Calculations on Al4CuRh3 in Pmmm with r²SCAN yield a nearest-neighbour Cu–Al distance of 2.57 Å and a nearest-neighbour Rh–Al distance of 2.57 Å.